DFT results

PtPdSi$_4$ (space group Fdd2) / DFT-PBEsol / mixing energy relative to PtSi$_2$ and PdSi$_2$ in the Pnnm structure -1.169 meV atom⁻¹